DFT results

tetragonal Ba2Ni3Sb2O2 [I4/mmm]; PET-OMat-S (machine-learned potential) (remark: doubtful: it relaxed to a cell whose proportions differ from the given one's by over 8%; without LO-TO splitting); maximum zone-center phonon frequency (no LO-TO splitting) 368 cm^-1